* InGaAlP3 (Cm), +1.6% biaxial strain in the (100) plane: DFT-r2SCAN first-shell P bond distance (max.) 2.567 Å, lattice strain Δd/d_0 of the (100) planes -0.891 %